First-principles data

Task: estimate the r2SCAN result for BaFe<sub>2</sub>HfO<sub>6</sub> (P4/mmm).
Answer: mean density of states in a window of roughly ±0.2 eV centred on E<sub>F</sub> 0.418 states/eV per atom, spin polarization near E<sub>F</sub> -46.33 % and largest local spin magnetic moment μ<sub>spin</sub> 2.690 μ_B

Q: What does SevenNet-0 (machine-learned potential) give for MnLaYO<sub>4</sub> (I4mm) (remark: doubtful: it relaxed to a cell whose proportions differ from the given one's by over 8%)?
A: The lowest optical phonon frequency at Γ (imaginary shown as negative) is -151.6 cm⁻¹.

Q: What does SevenNet-0 (machine-learned potential) give for Mn<sub>2</sub>PtPd (Pmmm) (remark: not the ground state)?
A: The bulk modulus B is 169 GPa.

Q: What does LAK give for SrAgSCl (P4/nmm)?
A: The electron effective mass is 0.36 mₑ.

Task: estimate the PBEsol result for CoAuAg<sub>2</sub> (Pmm2) (alternating spin-up and spin-down (001) planes).
Answer: net magnetic moment μ 0.00 μ_B/atom

Task: estimate the PBE result for Cs<sub>3</sub>ZnCl<sub>5</sub> (I4/mcm) (remark: doubtful).
Answer: m<sub>h</sub>* (harmonic average over directions) 2.277 mₑ

Q: What does AM05+SOC give for CoNiSn<sub>2</sub> (P-3m1)?
A: The theoretical band gap is 0.00 eV.

Task: estimate the LDA result for FeB-type TiSi (Pnma).
Answer: theoretical band gap 0.00 eV
In experiments on it, the band gap is 0 eV (metallic, no gap).